[r2SCAN] BaCa₂V₂O₈ (space group R3̄): volume = 13.6 Å³/atom
[r2SCAN] Zr₄Al₂CN (space group P3̄m1): volume = 16.9 Å³/atom
[r2SCAN+rVV10] La₆BiAs₂S₃ (space group C2/m): volume = 28.4 Å³/atom
[r2SCAN] Zr₄PdAg (space group Cmmm): volume = 20.7 Å³/atom
[r2SCAN] La₃Ni₂ (space group C2/m): volume = 26.0 Å³/atom
[r2SCAN+rVV10] MnSeS (space group C2/m): volume = 20.2 Å³/atom
[r2SCAN] Ni₂PtSi (space group I4/mcm): volume = 11.9 Å³/atom
[r2SCAN] GeNb4Se8 (space group P63/mmc): volume = 22.9 Å³/atom